When Ti3Mo3Al2C4 [P-3m1] is calculated with PBEsol, the density of states within about 0.4 eV of the Fermi energy is 0.384 states/eV per atom.
We ran LDA on Co4Ge7Si [C2] and found that its density of states within about 0.4 eV of the Fermi energy is 0.434 states/eV per atom.
We ran LDA on TaTi5C4Si2 [P-3m1] (sheared by +6.75% between the [1-100] and [11-20] axes) and found that its density of states within about 0.4 eV of the Fermi energy is 0.310 states/eV per atom, its elastic strain energy is 24.37 meV/atom and its τ_shear is 9.906 GPa.
We ran LDA on HfTiOs2As2 [Amm2] (+0.5% biaxial strain in the (100) plane) (remark: doubtful: the average over energy may be far from the value at the Fermi level itself, and can even change the other way) and found that its density of states within about 0.4 eV of the Fermi energy is 0.586 states/eV per atom.
When Mg3MnZn2O6 [P3m1] (P3m1 order with 25% unlike pairs) is calculated with PBE (remark: not the ground state), the density of states within about 0.4 eV of the Fermi energy is 0.042 states/eV per atom, the spin polarisation near the Fermi level is 63.32 % and the highest spin magnetic moment among all atomic sites is 4.322 μB.
When RuNiAl2 [P4mm] is calculated with LDA, the density of states within about 0.4 eV of the Fermi energy is 0.436 states/eV per atom.
We ran LDA on Co2Ge [Pnma] and found that its density of states within about 0.4 eV of the Fermi energy is 1.057 states/eV per atom, its spin polarisation near the Fermi level is -42.29 % and its highest spin magnetic moment among all atomic sites is 0.888 μB.
When Ta2W2Se5Te3 [P3m1] (under biaxial strain of -1.5% in the (0001) plane) is calculated with PBE+D3(BJ) (remark: doubtful: the average over energy may be far from the value at the Fermi level itself, and can even change the other way), the density of states within about 0.4 eV of the Fermi energy is 0.447 states/eV per atom.
When NbTa3O8 [C2/m] (constrained to the NbV3O8 lattice) is calculated with SCAN (remark: doubtful: the average over energy may be far from the value at the Fermi level itself, and can even change the other way), the density of states within about 0.4 eV of the Fermi energy is 0.380 states/eV per atom.
When Ti2NbVO8 [Pmmm] (+2% biaxial strain in the (100) plane) is calculated with PBEsol, the density of states within about 0.4 eV of the Fermi energy is 0.406 states/eV per atom, the spin polarisation near the Fermi level is 58.05 %, the highest spin magnetic moment among all atomic sites is 1.222 μB, the elastic strain energy is 8.912 meV/atom and the avg. in-plane stress (+ = tension) is 6.944 GPa.
We ran PBE on AgCu11Al4 [P-4m2] (under biaxial strain of +1.5% in the (001) plane) and found that its density of states within about 0.4 eV of the Fermi energy is 0.316 states/eV per atom and its avg. in-plane stress (+ = tension) is 0.917 GPa.
We ran vdW-DF-C09 on Ta2NbV3N6 [P-6] (under biaxial strain of +2% in the (0001) plane) (remark: doubtful: the average over energy may be far from the value at the Fermi level itself, and can even change the other way) and found that its density of states within about 0.4 eV of the Fermi energy is 0.240 states/eV per atom.
When SnPbSi2P2As2 [Cm] is calculated with PBE, the density of states within about 0.4 eV of the Fermi energy is 0.360 states/eV per atom.
We ran WC on LaIn6 [P4/nbm] (+3% [100] uniaxial strain, lateral dimensions fixed) and found that its density of states within about 0.4 eV of the Fermi energy is 0.291 states/eV per atom.
We ran PBEsol on Ta7WC6Si2 [Cm] (-1.6% uniaxial deformation along [001]) and found that its density of states within about 0.4 eV of the Fermi energy is 0.378 states/eV per atom.
When delta-MoN [P63mc] (+1% uniaxial deformation along [0001]) is calculated with PW91, the density of states within about 0.4 eV of the Fermi energy is 0.419 states/eV per atom.